formula  symmetry  case  method  remark  result
cubic yttrium oxide  -  complex formed by an O self-interstitial and Hf substituting for Y, charge 0, spin 1/2, on the Y site with 6 O at a mean 2.28 Å, about C1 symmetry, nucleus: O with 1 O at 2.16 Å, 1 Hf at 2.18 Å and 3 Y at 2.27 to 2.49 Å, 2.16 Å from the atom with the most spin  r2SCAN on HSE06 geometries  this charge is never the stable one  quadrupole coupling eQVzz/h of ¹⁷O -4.89 MHz; net spin on the atom (in its Voronoi cell) 0.348 electrons
antiferroelectric lead zirconate  -  Cr substituting for Zr  HSE06  less sure for a partly filled d or f shell; a charge may not be stable; the host's gap is unsure; this method missed its lab check  transition level above valence band (+2/+1) 0.28 eV; transition level below conduction band (+2/+1) 3.64 eV; transition level above valence band (+1/0) 0.70 eV; transition level below conduction band (+1/0) 3.23 eV; transition level above valence band (0/-1) 0.85 eV; transition level below conduction band (0/-1) 3.08 eV
hydroxylated monoclinic HfO2(-111), with 2.3 terminal OH and 2.3 bridging OH per nm²  -  Br atom (in Br2HHfO; bonded to Hf) of the adsorbed product of the step O-HfBr3* + H2O → O-HfBr2(OH)* + HBr (earlier: HfBr4 binds at O-H and loses Br as HBr), coverage 0.76 per nm²  PBEsol ΔSCF on r2SCAN+rVV10 geometries  its lab check passed, but had no case like this; the product may have lower forms  core-level Br 3d5/2 binding energy (from the vacuum level of the adsorbate-free surface, calibrated to one measured line) 74.07 eV
a-SiO₂ (4.1 OH/nm²)  -  band of the O-H stretch of OH bonded to Hf (the higher in wavenumber of 2 such; one mode per cell) at the reacting site before the step O-H* + O-Hf(OH)3* → (O)2Hf(OH)2* + H2O (earlier: HfCl4 binds at O-H and loses Cl as HCl, then H2O replaces the grafted group's Cl with OH, releasing HCl (three times)), in-plane cell area of 1.5 nm²  rev-vdW-DF2  one small patch, and a learned potential made the glass  mean length of the stretching bonds 0.963 Å
clean NiSi(010) surface (indexed in Pnma with b as the shortest axis)  -  intact adsorbed tBuNH2, adsorption density 0.89 nm⁻²  r2SCAN on r2SCAN+rVV10 geometries  the thin slab distorts; the surface is metastable, as it has a lower form  work function with the adsorbate 3.58 eV
amorphous mixed oxide of indium, gallium and zinc in the atomic proportions 3:1:1  -  O atom (bonded to 1 Ga and 2 Zn; 2.71 Å from the defect) at an O vacancy with one H 2.1 Å away (charge -1; as H on metal; the missing O was bonded to 1 In and 3 Zn; the metals nearest to the vacant site are Zn at 1.6 Å, Zn at 1.9 Å, In at 2.0 Å, Zn at 2.7 Å and Zn at 3.3 Å)  HSE06 on r2SCAN geometries  such values missed their lab check; a learned potential made the glass; it may ionize in a larger cell; metals trap two of the electrons, and in HSE06 such forms are almost never as stable as charge +1; the sign means little, as η is near 1  quadrupole coupling C_Q of ¹⁷O -4.48 MHz
t-Hf₀.₅Zr₀.₅O₂:Sr (P42/nmc) with 6.25% Sr on the cation sublattice and 3.12% charge-compensating V_O on the O sublattice  -  epitaxially strained to the (001) plane of the polar phase at -2% biaxial strain, in its own lowest-energy orientation, single Hf₁₅Zr₁₅Sr₂O₆₂ SQS  LDA  the same calculation in r2SCAN+rVV10 missed its lab check; the tetragonal cell is distorted, and is tetragonal only on average  energy relative to the polar Pca21 film -32.4 meV per formula unit
AlN(10-10) slab whose top Al atoms each carry one F and whose top N atoms each carry one H  -  recoil ejection of AlF from the surface, AlF with 3 Al-N bonds to the surface given a translational kick straight out along the normal, its Al starting 1.56 Å under the highest atom, in a 0.93 nm² cell at 0 K  r²SCAN  on a coarse k-mesh that may miss the band edges  calculated band gap of the slab (before the kick) 5.30 eV
diffusion of the interstitial F along the Σ3 (112)[1-10] symmetric tilt grain boundary in CsCl-type NiAl  -  -  RPBE  not checked against measurements  migration barrier (along [1-10]) 0.75 eV; migration barrier (along [11-1]) 0.90 eV; migration barrier in the easiest direction minus the bulk's 0.44 eV; migration barrier in the easiest direction minus the bulk's, plus the segregation energy -0.36 eV
amorphous mixed oxide of indium, gallium and zinc in the atomic proportions 10:1:1  -  In atom (bonded to 6 O; 3.85 Å from the defect) (the higher in coupling of 2 such) at an O vacancy (charge +2; the missing O was bonded to 2 In and 1 Zn; nearest metals Zn at 1.7 Å, In at 2.5 Å, In at 2.6 Å, In at 3.4 Å and In at 3.5 Å)  LAK on r2SCAN geometries  such values missed their lab check, which had only other elements; a learned potential made the glass  quadrupole coupling C_Q of ¹¹⁵In 211 MHz
wurtzite zinc oxide  P6₃mc  As substituting for O, N↑ − N↓ equivalent to 1 μB at q = +2 and 2 μB at q = +1, higher-lying local minimum at q = +2  r²SCAN  one charge is never the lowest (negative U); one charge would lose its carrier to a band  mass-weighted displacement ΔQ between the charge states (+2/+1) 2.19 amu^½ Å; largest displacement of an atom between the charge states (+2/+1) 0.13 Å
porous organosilicate glass (SiCOH) with two methyl groups to three Si (modelled as Si27C18O45H54)  -  reaction Si-O + CH3OH → Si-OCH3 + H-O of one molecule with one Si-O bond, at the bond with the lowest transition state found  rev-vdW-DF2 on r2SCAN+rVV10 geometries  barely checked against measurements; the glass is a bond-switching model; probably about 0.2 eV too low, to judge by coupled cluster on molecules  activation barrier (from the molecule's lowest state beside the bond) 0.94 eV